rVV10 gives cuprous telluride (space group C2/m) a mean density of states in a window of roughly ±0.2 eV centred on EF of 0.259 states/eV per atom, a VRH shear modulus G of 19.08 GPa, a Young's modulus (Voigt–Reuss–Hill average) of 49.41 GPa and a νH of 0.295.

BEEF-vdW gives SrAlO3 (space group Pm-3m) a mean density of states in a window of roughly ±0.2 eV centred on EF of 0.778 states/eV per atom.

PBEsol gives Ca2Ir2Al (space group Immm) (-0.75% [001] uniaxial strain) a mean density of states in a window of roughly ±0.2 eV centred on EF of 0.429 states/eV per atom, a strain-induced change in total energy of 0.394 meV atom⁻¹ and a uniaxial tensile stress (negative in compression) of -0.825 GPa.

HSE06 predicts that BaSrPt2Ge6 (space group Amm2) (remark: doubtful) has a mean density of states in a window of roughly ±0.2 eV centred on EF of 0.292 states/eV per atom.

PBEsol gives HfTi2C2 (space group P3m1) a mean density of states in a window of roughly ±0.2 eV centred on EF of 0.367 states/eV per atom.

LDA gives Y4AlS3 (space group I4/mmm) (with the lattice vectors of Y4InS3) a mean density of states in a window of roughly ±0.2 eV centred on EF of 0.297 states/eV per atom.

TASK predicts that dimanganese boride (space group I4/mcm) has a mean density of states in a window of roughly ±0.2 eV centred on EF of 0.755 states/eV per atom.

PBEsol gives GdPtPO (space group P4/nmm) a mean density of states in a window of roughly ±0.2 eV centred on EF of 0.411 states/eV per atom, a near-EF spin polarization of -19.79 % and a largest atomic spin magnetic moment of 6.748 μB.

r2SCAN predicts that Ni4GaGe3 (space group R3) has a mean density of states in a window of roughly ±0.2 eV centred on EF of 0.445 states/eV per atom.

r2SCAN predicts that La4IrSeS2 (space group P2/m) (+2.4% [001] uniaxial strain) has a mean density of states in a window of roughly ±0.2 eV centred on EF of 0.662 states/eV per atom, a strain-induced change in total energy of 3.505 meV atom⁻¹ and a uniaxial tensile stress (negative in compression) of 1.831 GPa.

TM gives Sc4PtNi2Ga (space group R-3m) a mean density of states in a window of roughly ±0.2 eV centred on EF of 0.637 states/eV per atom.

TM gives SrHgIn3 (space group I4mm) a mean density of states in a window of roughly ±0.2 eV centred on EF of 0.262 states/eV per atom.

PBEsol predicts that IrPt4Ag3 (space group P3m1) (+0.5% biaxial strain in the (0001) plane) has a mean density of states in a window of roughly ±0.2 eV centred on EF of 1.247 states/eV per atom, a near-EF spin polarization of 0.99 %, a strain-induced change in total energy of 0.929 meV atom⁻¹ and an average in-plane normal stress (+ tensile, − compressive) of 1.832 GPa.

As measured, FePt3 (Cu3Au type, Pm-3m) has an ordered moment of 3.3 μB (for Fe, 0 K, saturation moment). PBEsol gives FePt3 (space group I4/mmm) a mean density of states in a window of roughly ±0.2 eV centred on EF of 1.106 states/eV per atom, a Fermi-surface average of vF of 2.777 10⁵ m/s, a near-EF spin polarization of -7.36 %, a largest atomic spin magnetic moment of 3.075 μB and an orbital moment of the most magnetic element of 0.094 μB.

HSE06 gives PtInSi (space group P4/nmm) a mean density of states in a window of roughly ±0.2 eV centred on EF of 0.258 states/eV per atom.

r2SCAN predicts that Fe3Co4Pd (space group Pm) has a mean density of states in a window of roughly ±0.2 eV centred on EF of 0.697 states/eV per atom, a near-EF spin polarization of -62.40 % and a largest atomic spin magnetic moment of 2.909 μB.

HSE06 predicts that VTaSiC3 (space group P3m1) has a mean density of states in a window of roughly ±0.2 eV centred on EF of 0.316 states/eV per atom.

HSE06 gives BaCo2Si (space group P63/mmc) (-1.2% biaxial strain in the (0001) plane) a mean density of states in a window of roughly ±0.2 eV centred on EF of 0.242 states/eV per atom, a near-EF spin polarization of -14.30 % and a largest atomic spin magnetic moment of 1.832 μB.

HSE06+D3(BJ) predicts that Ge2C3 (space group Imma) has a mean density of states in a window of roughly ±0.2 eV centred on EF of 0.197 states/eV per atom.

LAK predicts that AlW4Mo5 (space group P4/mmm) (remark: doubtful) has a mean density of states in a window of roughly ±0.2 eV centred on EF of 0.675 states/eV per atom.

r2SCAN+SOC gives UReB3 (space group P63/mmc) a mean density of states in a window of roughly ±0.2 eV centred on EF of 0.802 states/eV per atom.

HSE06 predicts that TiTaIrNi5 (space group Pmm2) (remark: doubtful) has a mean density of states in a window of roughly ±0.2 eV centred on EF of 0.231 states/eV per atom.

WC predicts that Cd3SbBr3 (space group Pm-3m) has a mean density of states in a window of roughly ±0.2 eV centred on EF of 0.181 states/eV per atom.

r2SCAN gives HfZrTa2N4 (space group R3m) a mean density of states in a window of roughly ±0.2 eV centred on EF of 0.371 states/eV per atom.